Simulation summary

- 4H-SiC (P63mc), Hg on Si's site, 4H polytype, charge 0, spin 1, on the hexagonal site of Si, about Cs symmetry, nucleus: Si with 4 C at 1.86 to 1.89 Å, 3.8 Å from the atom with the most spin, mean of 2 alike: HSE06 hybrid DFT (remark: rough, as it's sensitive to the k-mesh; the isotropic part lacks core polarization) isotropic ²⁹Si hyperfine coupling a 12.3 MHz, axial ²⁹Si hyperfine coupling b (A∥ = a + 2b) -0.66 MHz